First-principles data

Q: What does PBEsol ΔSCF on r2SCAN geometries give for La on the Zr site next to an O vacancy (LaZr–VO) in ordered Hf$_{0.5}$Zr$_{0.5}$O$_2$ (space group Pc) (polar orthorhombic phase, Hf and Zr in alternate (001) planes, charge +1, on the O site with 2 Zr at 2.04 to 2.16 Å and 1 Hf at 2.13 Å, atom: Zr with 7 O at 2.00 to 2.89 Å, 2.4 Å from the defect) (remark: such values missed their lab check, which had only other elements)?
A: The core-level Zr 3d binding-energy shift (relative to the perfect crystal) is 0.16 eV.

Q: What does HSE06 ΔSCF on r2SCAN geometries give for Li on the Zr site (LiZr) in monoclinic zirconia (space group P2$_1$/c) (charge -1, atom: Zr with 6 O at 2.05 to 2.23 Å, 3.7 Å from the defect) (remark: such values missed their lab check, which had only other elements)?
A: The core-level Zr 3d binding-energy shift (relative to the perfect crystal) is -0.11 eV.